DFT results

According to r2SCAN, Pt$_{6}$Ge$_{2}$Si [#174] (biaxial ε$_{∥}$ = -1.6%, (11$\bar{2}$0) plane) has a density of states within about 0.2 eV of the Fermi energy of 0.185 states/eV per atom, a strain energy of 1.462 meV/atom and a ⟨σ$_{∥}$⟩ (tension positive) of -1.049 GPa.